Compound	Symmetry	Theory	Result
strontium gallium phosphide (SrGa₂P₂)	R3̄m, No. 166	r2SCAN+rVV10	incompressibility 69 GPa
yttrium copper aluminum oxide (Y₂₃CuAl₈O₄₈)	Pm, No. 6	HSE06 hybrid DFT	theoretical energy gap 2.54 eV